Crystal; Case; Theory; Remark; Result
amorphous Ga-Zn oxide (Ga:Zn = 5:1); "Ga atom (bonded to 5 O; 3.00 Å from the defect) at interstitial H (charge -1; as H on metal; nearest metals Ga at 1.7 Å, Zn at 1.7 Å, Ga at 3.0 Å, Ga at 3.1 Å and Ga at 3.2 Å)"; r2SCAN; "such values missed their lab check; a learned potential made the glass; usually not the lowest form at this charge; includes a lasting rearrangement of the glass"; "gallium-71 quadrupolar coupling C_Q -17.7 MHz; η (EFG) 0.70"
aluminum (111) (clean starting surface, added fluorine coverage 21.8 nm⁻²); recoil ejection of AlF from the surface, kick along the outward normal to the group AlF as a whole with ligands that it shared with its neighbours, which has 3 Al-Al, 5 Al-F and 1 F-Al bonds to the surface and whose Al lies 1.01 Å below the highest atom, 0.83 nm² cell at 0 K, one trajectory after a recoil of 12.74 eV, the departing fragment being the kicked atoms with any ligands that hung on them, less any that have broken away; r2SCAN molecular dynamics; -; "height of the departing fragment above its starting position at 7.55 fs 0.53 angstrom; height of the departing fragment above its starting position at 16.08 fs 1.05 angstrom; height of the departing fragment above its starting position at 25.89 fs 1.55 angstrom; height of the departing fragment above its starting position at 37.77 fs 2.06 angstrom; height of the departing fragment above its starting position at 51.24 fs 2.52 angstrom; height of the departing fragment above its starting position at 67.04 fs 3.02 angstrom"